{"formula": "SrCaCd2O4", "sg": "P4/mmm", "xc": "MACE-MPA-0 (machine-learned potential)", "energy of formation [eV per atom]": -1.86}
{"formula": "rock-salt ZrN", "sg": "Fm-3m", "xc": "SCAN", "density of states within about 0.2 eV of the Fermi level [states/eV per atom]": 0.315, "mean Fermi velocity [10⁵ m/s]": 10.71}
{"formula": "CuGaSSe", "sg": "Cc", "case": "-0.75% biaxial strain in the (001) plane", "xc": "PET-OMat-S (machine-learned potential)", "energy relative to the unstrained cell [meV/atom]": 0.558, "mean in-plane stress, positive in tension [GPa]": -0.597}
{"formula": "CoPdTi2Si4", "sg": "Pm", "case": "at 3 GPa", "xc": "PBEsol", "density of states within about 0.2 eV of the Fermi level [states/eV per atom]": 0.507}
{"formula": "VSe2 (vanadium diselenide)", "case": "atomically thin sheet, in-plane εxx = εyy = +2.4%", "xc": "PBEsol", "remark": "not the ground state; doubtful", "net moment [μB per atom]": 0.18}
{"formula": "Al4NAs3", "sg": "Amm2", "xc": "PBE", "energy of formation [eV per atom]": -0.48}
{"formula": "NiRuGe2", "sg": "Pmc21", "xc": "PET-OMat-S (machine-learned potential)", "shear modulus (Hill average) [GPa]": 73.84, "Young's modulus (Hill average) [GPa]": 191.6, "Poisson's ratio (Hill average)": 0.297, "longitudinal speed of sound in a polycrystal [km/s]": 5.385, "transverse speed of sound in a polycrystal [km/s]": 2.892, "elastic Debye temperature [K]": 395.7}
{"formula": "A15 V3As", "sg": "Pm-3n", "case": "under biaxial strain of +1% in the (110) plane", "xc": "PBEsol", "density [g/cm³]": 7.307, "mean distance to the nearest neighbour [Å]": 2.407, "shortest distance from As to its first shell of neighbours [Å]": 2.604, "longest distance from As to its first shell of neighbours [Å]": 2.635, "strain normal to the (110) plane [%]": -0.743}
{"formula": "SnGeS2", "sg": "Pmn21", "case": "+4.5% shear strain between [001] and [010]", "xc": "LDA", "remark": "doubtful: the k-points may have missed a band edge, or a crossing of bands", "mean electron mass [electron masses]": 0.29}
{"formula": "HfSi2O6", "sg": "C222", "xc": "PBE", "remark": "doubtful", "lattice constant b [Å]": 9.943, "mean distance from the Hf site to its 4 nearest neighbours [Å]": 1.954}
{"formula": "ilmenite cadmium titanate", "sg": "R-3", "case": "under biaxial strain of +2% in the (0001) plane", "xc": "PBEsol", "lowest optical phonon at the zone centre (negative if imaginary) [cm⁻¹]": 110.2, "mean electronic relative permittivity": 5.833, "long-wavelength refractive index (mean over directions)": 2.415, "birefringence (extraordinary less ordinary index)": -0.212}
{"formula": "Li2CaSiO4 (lithium calcium silicate)", "sg": "P3121", "xc": "revTPSS", "remark": "doubtful: it includes the strain energy of another functional's geometry", "energy of formation [eV per atom]": -2.73}
{"formula": "SiC", "sg": "Amm2", "case": "+3% biaxial strain in the (001) plane", "xc": "PBEsol", "longest distance from C to its first shell of neighbours [Å]": 1.914, "strain normal to the (001) plane [%]": -1.924}
{"formula": "Fe6PtNi", "sg": "P4/mmm", "xc": "PBE", "density of states within about 0.2 eV of the Fermi level [states/eV per atom]": 0.915, "spin polarisation near the Fermi level [%]": -63.87, "largest spin moment on one atom [μB]": 2.790}
{"formula": "Ni3PtGe2Si2", "sg": "Pm", "case": "+3% uniaxial deformation along [001]", "xc": "MACE-MPA-0 (machine-learned potential)", "energy relative to the unstrained cell [meV/atom]": 4.122, "uniaxial stress, positive in tension [GPa]": 3.247}
{"formula": "NbLi2SbO6", "sg": "R3", "case": "keeping the Li2NbBiO6 lattice", "xc": "PBE", "calculated smallest direct gap [eV]": 2.780}